r2SCAN gives the (010) surface of K2HOCl [P21/m] (8.3 Å film) an E_vac − E_CBM of 0.8 eV.
LDA predicts that a (010)-oriented Pb5SSe3Te surface [Cm] (film thickness 6.5 Å) has an E_vac − E_CBM of 4.2 eV.
PBEsol gives a (11-20)-oriented In2Al2AsSb3 surface [P3m1] (film thickness 6.6 Å) an E_vac − E_CBM of 4.5 eV.
WC gives a (001)-oriented orthorhombic lanthanum yttrium oxide surface [Pnma] (film thickness 5.8 Å) an E_vac − E_CBM of 1.7 eV.
HSE06 predicts that a (010)-oriented TiVO4 surface [P21/m] (film thickness 3.7 Å) has an E_vac − E_CBM of 4.3 eV.
HSE06 predicts that a (010)-oriented Pb5CdSe6 surface [C2/m] (film thickness 19.1 Å) has an E_vac − E_CBM of 3.8 eV.
HSE12 predicts that a (11-20)-oriented ordered Mg0.5Zn0.5S surface [P3m1] (film thickness 3.9 Å) has an E_vac − E_CBM of 2.7 eV.
BEEF-vdW gives a two-dimensional structure of NbSe2Cl2 [P-1] (2-layer slab) an E_vac − E_CBM of 4.3 eV.
HSE06 predicts that a two-dimensional structure of Y2CI2 has an E_vac − E_CBM of 4.4 eV.
HSE06+D3(BJ) gives a two-dimensional structure of sodium hexachlorozirconate [R-3] (2-layer slab) an E_vac − E_CBM of 3.9 eV.
r2SCAN+SOC gives the (110) surface of ThRhSb [F-43m] (11.7 Å film) an E_vac − E_CBM of 3.3 eV.
vdW-DF gives the (010) surface of InGa2P2Sb [Cm] (8.2 Å film) an E_vac − E_CBM of 3.8 eV.
r2SCAN predicts that the (100) surface of RbAuSeS2 [C2/c] (12.1 Å film) (remark: doubtful: the cells may differ in a second way, such as a distortion that only some of them made, so their differences needn't come from the stated change) has an E_vac − E_CBM of 3.3 eV.
HSE06@PBE predicts that a (100)-oriented InAlPAs surface [Pmn21] (film thickness 4.1 Å) has an E_vac − E_CBM of 3.4 eV.
HSE06 gives a (11-20)-oriented SrGeTeO6 surface [P312] (film thickness 10.2 Å) an E_vac − E_CBM of 4.3 eV.
LDA gives a (11-20)-oriented Cs2KI3 surface [P-3m1] (film thickness 10.5 Å) an E_vac − E_CBM of 1.4 eV.
PBEsol gives a (001)-oriented KGaH2 surface [Cmcm] (film thickness 9.0 Å) an E_vac − E_CBM of 2.4 eV.
TASK gives a (11-20)-oriented SrCu2Se2 surface [P-3m1] (film thickness 8.2 Å) an E_vac − E_CBM of 1.4 eV.
r2SCAN gives a (001)-oriented Ni2PtF8 surface [C2/m] (film thickness 4.2 Å) (remark: not the ground state) an E_vac − E_CBM of 5.6 eV.
PBEsol predicts that a (010)-oriented K2Cd3SnP4 surface [Cm] (film thickness 4.3 Å) has an E_vac − E_CBM of 2.4 eV.
HISS+SOC gives a (100)-oriented Cs2SnCl3Br surface [I4mm] (film thickness 5.5 Å) an E_vac − E_CBM of 1.7 eV.
HSE06 gives a (10-10)-oriented Pb4S2SeTe surface [R-3m] (film thickness 6.2 Å) an E_vac − E_CBM of 4.0 eV.
PBEsol predicts that the (100) surface of InGaAl2P4 [I-42m] (11.1 Å film) has an E_vac − E_CBM of 4.2 eV.
LDA gives a (010)-oriented CdHg4ZnS6 surface [Cm] (film thickness 18.4 Å) an E_vac − E_CBM of 5.4 eV.